## Gd2AgZn [P4/mmm], +2% biaxial strain in the (001) plane, other dimensions held
SevenNet-0 (machine-learned potential) results
energy relative to the unstrained structure: 6.743 meV atom⁻¹
mean in-plane stress σ∥ (positive = tensile): 2.147 GPa